{"compound": "antipolar Pbca phase of Hf0.5Zr0.5O2 with Ca substituted on 3.12% of the cation sites and 1.56% of the O sites vacant for charge compensation", "system": "Zr16Hf15CaO63 SQS supercell, one configuration, matched to the polar phase's (001) plane at +1% biaxial strain, own lowest-energy orientation", "method": "DFT-PBEsol", "remark": "not checked against measurements", "ΔE vs. polar Pca21 film [meV per formula unit]": -16.4}
{"compound": "tetragonal (P42/nmc) Hf0.5Zr0.5O2 with Y on 6.25% of the cation sites and compensating vacancies on 1.56% of the O sites", "system": "clamped to the polar phase's (001) plane at +2% biaxial strain, in its own lowest orientation, one quasi-random Hf15Zr15Y2O63 cell", "method": "r2SCAN+rVV10", "remark": "this method missed its lab check; the tetragonal cell is distorted, and is tetragonal only on average", "ΔE vs. polar Pca21 film [meV per formula unit]": -13.8}
{"compound": "HfO2 with the monoclinic P21/c crystal structure", "system": "coherent with the (011) plane of the polar phase at -3% biaxial strain, in its own most stable orientation", "method": "DFT-PBEsol", "remark": "not checked against measurements", "ΔE vs. polar Pca21 film [meV per formula unit]": -106.5}
{"compound": "polar orthorhombic (Pca21) ZrO2 with Sc on 6.25% of the cation sites and compensating vacancies on 1.56% of the O sites", "system": "clamped to the polar phase's (111) plane at +1% biaxial strain, in its own lowest orientation, one quasi-random Zr30Sc2O63 cell", "method": "DFT-PBEsol", "remark": "not checked against measurements", "ΔE vs. polar Pca21 film [meV per formula unit]": 0.0}
{"compound": "antipolar Pbca phase of ZrO2 with Ba substituted on 3.12% of the cation sites and 1.56% of the O sites vacant for charge compensation", "system": "Zr31BaO63 SQS supercell, one configuration, matched to the polar phase's (001) plane at +1% biaxial strain, own lowest-energy orientation", "method": "DFT (LDA)", "remark": "not checked against measurements", "ΔE vs. polar Pca21 film [meV per formula unit]": -18.4}
{"compound": "monoclinic (P21/c) HfO2 with Al on 6.25% of the cation sites and compensating vacancies on 1.56% of the O sites", "system": "clamped to the polar phase's (001) plane at -1% biaxial strain, in its own lowest orientation, one quasi-random Hf30Al2O63 cell", "method": "DFT-r2SCAN", "remark": "not checked against measurements", "ΔE vs. polar Pca21 film [meV per formula unit]": -45.0}
{"compound": "Hf0.5Zr0.5O2 in the tetragonal P42/nmc phase with 6.25% titanium substitution on the cation sublattice", "system": "Hf15Zr15Ti2O64 SQS supercell, one configuration, matched to the polar phase's (001) plane at -1% biaxial strain, own lowest-energy orientation", "method": "r2SCAN+rVV10", "remark": "this method missed its lab check", "ΔE vs. polar Pca21 film [meV per formula unit]": 44.1}
{"compound": "ZrO2 in the tetragonal P42/nmc phase with 6.25% germanium substitution on the cation sublattice", "system": "Zr30Ge2O64 SQS supercell, one configuration, matched to the polar phase's (111) plane at +2% biaxial strain, own lowest-energy orientation", "method": "DFT-PBEsol", "remark": "the same calculation in r2SCAN+rVV10 missed its lab check; the polar phase is strongly distorted; the tetragonal cell is distorted, and is tetragonal only on average", "ΔE vs. polar Pca21 film [meV per formula unit]": -15.8}
{"compound": "polar Pca2₁ ZrO2 containing Ca on 3.12% of cation sites together with compensating O-site vacancies on 1.56% of O sites", "system": "Zr31CaO63 SQS supercell, one configuration, matched to the polar phase's (001) plane at -2% biaxial strain, own lowest-energy orientation", "method": "r2SCAN+rVV10", "remark": "not checked against measurements", "ΔE vs. polar Pca21 film [meV per formula unit]": -24.6}
{"compound": "polar Pca2₁ ZrO2 containing Sr on 3.12% of cation sites together with compensating O-site vacancies on 1.56% of O sites", "system": "Zr31SrO63 SQS supercell, one configuration, matched to the polar phase's (001) plane at -2% biaxial strain, own lowest-energy orientation", "method": "DFT (LDA)", "remark": "not checked against measurements", "ΔE vs. polar Pca21 film [meV per formula unit]": -24.4}
{"compound": "tetragonal (P42/nmc) ZrO2", "system": "clamped to the polar phase's (111) plane at +1% biaxial strain, in its own lowest orientation", "method": "DFT-PBEsol", "remark": "the same calculation in r2SCAN+rVV10 missed its lab check", "ΔE vs. polar Pca21 film [meV per formula unit]": 25.9}
{"compound": "tetragonal P42/nmc Hf0.5Zr0.5O2 with Gd substituting 6.25% of the cation sites and charge-compensating vacancies on 1.56% of the O sites", "system": "Hf15Zr15Gd2O63 SQS supercell, one configuration, matched to the polar phase's (001) plane at 0% biaxial strain, own lowest-energy orientation", "method": "DFT-r2SCAN", "remark": "the same calculation in r2SCAN+rVV10 missed its lab check", "ΔE vs. polar Pca21 film [meV per formula unit]": 28.2}
{"compound": "HfO2 in the tetragonal P42/nmc phase with 6.25% silicon substitution on the cation sublattice", "system": "Hf30Si2O64 SQS supercell, one configuration, matched to the polar phase's (001) plane at 0% biaxial strain, own lowest-energy orientation", "method": "DFT-r2SCAN", "remark": "the same calculation in r2SCAN+rVV10 missed its lab check; the tetragonal cell is distorted, and is tetragonal only on average", "ΔE vs. polar Pca21 film [meV per formula unit]": -14.7}
{"compound": "ZrO2 with the monoclinic P21/c structure, Y acceptors on 6.25% of the cation sublattice, O-site vacancies (1.56%) providing charge compensation", "system": "Zr30Y2O63 SQS supercell, one configuration, matched to the polar phase's (001) plane at -3% biaxial strain, own lowest-energy orientation", "method": "HSE06 on r2SCAN+rVV10 geometries", "remark": "not checked against measurements", "ΔE vs. polar Pca21 film [meV per formula unit]": -36.9}
{"compound": "polar Pca2₁ HfO2 containing Ca on 3.12% of cation sites together with compensating O-site vacancies on 1.56% of O sites", "system": "Hf31CaO63 SQS supercell, one configuration, matched to the polar phase's (001) plane at +3% biaxial strain, own lowest-energy orientation", "method": "DFT-PBEsol", "remark": "not checked against measurements", "ΔE vs. polar Pca21 film [meV per formula unit]": -25.3}
{"compound": "antipolar Pbca phase of HfO2 with Ba substituted on 3.12% of the cation sites and 1.56% of the O sites vacant for charge compensation", "system": "Hf31BaO63 SQS supercell, one configuration, matched to the polar phase's (001) plane at 0% biaxial strain, own lowest-energy orientation", "method": "DFT-r2SCAN", "remark": "not checked against measurements", "ΔE vs. polar Pca21 film [meV per formula unit]": -16.4}
{"compound": "non-polar orthorhombic (Pbcn) Hf0.5Zr0.5O2 with Ce on 6.25% of the cation sites", "system": "clamped to the polar phase's (001) plane at -3% biaxial strain, in its own lowest orientation, one quasi-random Hf15Zr15Ce2O64 cell", "method": "HSE06 on r2SCAN+rVV10 geometries", "remark": "not checked against measurements", "ΔE vs. polar Pca21 film [meV per formula unit]": -46.1}
{"compound": "monoclinic (P21/c) HfO2 with Sr on 3.12% of the cation sites and compensating vacancies on 1.56% of the O sites", "system": "clamped to the polar phase's (111) plane at +3% biaxial strain, in its own lowest orientation, one quasi-random Hf31SrO63 cell", "method": "HSE06 on r2SCAN+rVV10 geometries", "remark": "not checked against measurements", "ΔE vs. polar Pca21 film [meV per formula unit]": -35.6}
{"compound": "polar Pca2₁ Hf0.5Zr0.5O2 containing Al on 6.25% of cation sites together with compensating O-site vacancies on 1.56% of O sites", "system": "Hf15Zr15Al2O63 SQS supercell, one configuration, matched to the polar phase's (001) plane at -1% biaxial strain, own lowest-energy orientation", "method": "HSE06 on r2SCAN+rVV10 geometries", "remark": "not checked against measurements", "ΔE vs. polar Pca21 film [meV per formula unit]": 0.0}
{"compound": "monoclinic (P21/c) Hf0.5Zr0.5O2 with La on 6.25% of the cation sites and compensating vacancies on 1.56% of the O sites", "system": "clamped to the polar phase's (111) plane at +1% biaxial strain, in its own lowest orientation, one quasi-random Hf15Zr15La2O63 cell", "method": "HSE06 on r2SCAN+rVV10 geometries", "remark": "not checked against measurements", "ΔE vs. polar Pca21 film [meV per formula unit]": 38.7}
{"compound": "tetragonal P42/nmc ZrO2 with Gd substituting 6.25% of the cation sites and charge-compensating vacancies on 1.56% of the O sites", "system": "Zr30Gd2O63 SQS supercell, one configuration, matched to the polar phase's (001) plane at -3% biaxial strain, own lowest-energy orientation", "method": "DFT-r2SCAN", "remark": "the same calculation in r2SCAN+rVV10 missed its lab check", "ΔE vs. polar Pca21 film [meV per formula unit]": -30.3}
{"compound": "antipolar Pbca-ZrO2 with 6.25% of the host cations replaced by cerium", "system": "Zr30Ce2O64 SQS supercell, one configuration, matched to the polar phase's (001) plane at -3% biaxial strain, own lowest-energy orientation", "method": "HSE06 on r2SCAN+rVV10 geometries", "remark": "not checked against measurements", "ΔE vs. polar Pca21 film [meV per formula unit]": -70.6}
{"compound": "monoclinic (P21/c) HfO2 with Ti on 6.25% of the cation sites", "system": "clamped to the polar phase's (001) plane at -3% biaxial strain, in its own lowest orientation, one quasi-random Hf30Ti2O64 cell", "method": "DFT-PBEsol", "remark": "not checked against measurements", "ΔE vs. polar Pca21 film [meV per formula unit]": -58.5}
{"compound": "polar Pca2₁ Hf0.5Zr0.5O2 containing Ga on 6.25% of cation sites together with compensating O-site vacancies on 1.56% of O sites", "system": "Hf15Zr15Ga2O63 SQS supercell, one configuration, matched to the polar phase's (111) plane at 0% biaxial strain, own lowest-energy orientation", "method": "DFT-PBEsol", "remark": "not checked against measurements", "ΔE vs. polar Pca21 film [meV per formula unit]": 0.0}